DFT results

With r2SCAN ΔSCF on r2SCAN+rVV10 geometries, we obtain for a surface Pt atom (bonded to 9 Pt, and to N of the adsorbate; 0.1 Å above the adsorbate-free surface's top heavy atom; one of 3 alike) beside the adsorbed product of the step NH2* → NH* + H* (earlier: NH2 is adsorbed alone) on adsorbate-free Pt (111) facet (adsorption density 0.94 nm⁻²) (remark: the program warned about the relaxation's electronic state; the product may have lower forms) a core-level Pt 4f7/2 binding energy (from the Fermi level, calibrated to one measured line) of 71.44 eV, a core-level Pt 4f7/2 binding-energy shift (relative to the substrate's own line) of 0.38 eV, an initial-state part of the Pt 4f7/2 shift (relative to the substrate's own line) of 0.11 eV and a final-state (screening) part of the Pt 4f7/2 shift (relative to the substrate's own line) of 0.27 eV.